DFT results

According to GGA-PBEsol, Sc₃VO₆ (R3) has a V₂O₃–Sc₂O₃ mixing energy (R-3c endmembers as reference) of 55.30 meV atom⁻¹, a polycrystalline Poisson's ratio ν (Hill average) of 0.328, an aggregate compressional wave velocity VP of 8.362 km/s, a vt (polycrystal) of 4.234 km/s and a ΘD (elastic) of 634.5 K.